Calculated properties

Crystal	Symmetry	System	Theory	Remark	Result
clean (110) facet of Mo	-	reaction Si(nPr)Cl3 → SiC3H7* + Cl* + Cl* + Cl* (in which further bonds part too; Si(nPr)Cl3 = trichloro(propyl)silane), 1.12 nm² cell	optB88-vdW//r2SCAN+rVV10	not checked against measurements; other bonds change too	reaction energy from the separated reactants to the adsorbed products, with the surface annealed -5.31 eV
interstitial N in a stack of amorphous Al₂O₃ between TaN(001) electrodes with 4.8 extra O per nm²	-	in the electrode's outer plane at interface 1, 8.0×10¹³ per cm²	PBEsol	one site in one model; not checked against measurements	ΔEf at the gate-electrode Fermi level, N₂ molecules as reference 1.01 eV
the reaction CH3* → CH2* + H* on N-terminated ε-TaN(10-11)	-	-	harmonic transition-state theory on RPBE//rev-vdW-DF2	-	log10 of the forward rate constant in s⁻¹ at 200 °C 5.5; log10 of the forward rate constant in s⁻¹ at 300 °C 6.6; log10 of the forward rate constant in s⁻¹ at 400 °C 7.4; log10 kb (s⁻¹ per site, unit coverages) at 300 °C 3.1
a-In–Ga–Zn–O with cation ratio In:Ga:Zn = 2:3:1	-	O atom (bonded to 3 In at 2.03 to 2.12 Å), defect-free, quenched sample 2	LAK on r2SCAN geometries	such values missed their lab check; a learned potential made the glass	electric quadrupole coupling constant C_Q of the O-17 nucleus 4.45 MHz
aqueous GeH₃-H + OH⁻ reaction (Ge-H bond broken)	-	3 further explicit waters, etchant at 1 mol/L, associative path	ωB97M-V/SMD//B3LYP-D4	this method missed its lab check; the change with temperature is unreliable; rough, as its top isn't a saddle; ωB97M-V's barriers for Ge and SiGe are far above those from measured etch rates	Gibbs energy of activation at 80 °C taken as the largest increase from the reactants or any preceding minimum 125.3 kJ/mol; common logarithm of the transition-state theory (TST) rate per bond per second in 1 molar etchant at 80 °C -5.7
gas-phase dissociation SiMe4 → SiMe3 + CH3	-	-	CCSD(T)//ωB97X-D3(BJ)	not checked against measurements	bond cleavage energy at 0 K 3.93 eV
bare RuAl(110)	-	C atom (in C11H22HfN3; bonded to H and 2 C, and to Al and Ru of the surface) of reacted HfCp(NMe2)3 (split into C11H22HfN3 (on Al and Ru) and H (on Ru)), coverage 1.00 per nm²	RPBE ΔSCF on r2SCAN+rVV10 geometries	not checked against measurements; other products may be lower	core-level C 1s binding-energy shift (relative to C bonded to H, 2 C and Hf in gaseous HfCp(NMe2)3, after adding the adsorbate-free surface's work function) -0.81 eV
3C-SiC	F4̄3m, No. 216	Hf(Si) defect, in the growth that favours it most, with chemical potentials relative to the elements of -1.65 eV for Hf and -0.07 eV for Si	r2SCAN with HSE06 band edges	not checked against measurements	E_form at the VBM (q = 0) 3.34 eV; defect formation enthalpy with the Fermi energy at midgap 3.34 eV
vacuum-separated HfO₂ (011) slab containing 8 cation planes and constructed from the non-centrosymmetric orthorhombic structure (space group Pca2_1)	-	polar axis c, at +3% biaxial strain, with 1 × (OH⁻ added on the positive face and H⁺ added on the negative face) per 39 Å² cell	LDA on r2SCAN+rVV10 geometries	not checked against measurements	γ_surf (mean of both faces, relative to the equally strained crystal and free H2O at 0 K) 1.3 J/m^2; energy relative to the bulk monoclinic (P21/c) phase without strain and free H2O at 0 K 559.3 meV per cation; bulk energy difference ΔE (equally strained parent crystal minus unstrained monoclinic P21/c) 152.2 meV per cation
SiHMe3 adsorbed on bare Si0.5Ge0.5(100), with buckled dimers (p(2×2))	-	coverage 0.82 per nm², intact	ωB97M-V//r2SCAN+rVV10	the same calculation in r2SCAN+rVV10 missed its lab check; one random arrangement of the alloy	adsorption energy E_ads (negative = exothermic) -0.94 eV
bond-breaking step that turns adsorbed CCN into adsorbed C2 plus nitrogen adatom on Al/Sc-terminated Al₃Sc(111)	-	-	harmonic transition-state theory on RPBE//rev-vdW-DF2	the surface itself rearranges	log10 of the forward rate constant in s⁻¹ at 200 °C 0.6; log10 of the forward rate constant in s⁻¹ at 300 °C 2.8; log10 of the forward rate constant in s⁻¹ at 400 °C 4.3; log10 kb (s⁻¹ per site, unit coverages) at 300 °C 1.8
two-atom system of uncharged Kr and Os in free space	-	lowest electronic state found, relative to the separate atoms	scalar-relativistic CCSD(T)	not checked against measurements; lacks spin-orbit coupling, which matters here	two-body interaction energy at 1.1 Å separation 144.4 eV; two-body interaction energy at 1.2 Å separation 92.85 eV; two-body interaction energy at 1.3 Å separation 60.44 eV; two-body interaction energy at 1.4 Å separation 39.72 eV; two-body interaction energy at 1.5 Å separation 26.31 eV; two-body interaction energy at 1.6 Å separation 17.58 eV
reaction Rh(C2H4)(Cp)* → Rh(C2H4)* + (Cp)* on Rh(211)	-	-	harmonic transition-state theory on RPBE//rev-vdW-DF2	no saddle, as the path falls straight to the products	log10 of the forward rate constant in s⁻¹ at 200 °C 12.1; log10 of the forward rate constant in s⁻¹ at 300 °C 12.3; log10 of the forward rate constant in s⁻¹ at 400 °C 12.3; log10 kb (s⁻¹ per site, unit coverages) at 300 °C 3.6
GaN	-	O(N)–V(Ga) complex, in its lowest form at each charge	HSE06	not checked against measurements	ΔEf (q = -2, EF = E_VBM) at a hydrostatic volume change ΔV/V0 = -1.5% 43 meV; ΔEf (q = -2, EF = E_VBM) at a hydrostatic volume change ΔV/V0 = +1.5% -59 meV; strain-induced shift in formation energy under -2% in-plane biaxial strain on (001), q = -2, EF = E_VBM -52 meV; strain-induced shift in formation energy under +2% in-plane biaxial strain on (001), q = -2, EF = E_VBM -385 meV; strain-induced shift in formation energy for the lowest-energy defect orientation, uniaxial stress along [100], -1% strain, q = -2, EF = E_VBM -84 meV; strain-induced shift in formation energy for the lowest-energy defect orientation, uniaxial stress along [100], +1% strain, q = -2, EF = E_VBM -89 meV
InGaZnO₄	P2/m, No. 10	Hᵢ–Oᵢ complex, with its cations ordered, in its lowest form at each charge	DD-r2SCAN	the pair may not be bound; not checked against measurements	(+2/+1) charge transition level above the VBM 0.94 eV; d(ET − EV)/dp, +2/+1 level -39 meV/GPa; d(EC − ET)/dp, +2/+1 level 62 meV/GPa
two-atom system of uncharged K and Pb in free space	-	lowest electronic state found, the interaction energy over the bare nuclei's repulsion	scalar-relativistic r2SCAN	not checked against measurements; lacks spin-orbit coupling, which matters here	screening function at r = 2.8 Å -0.000134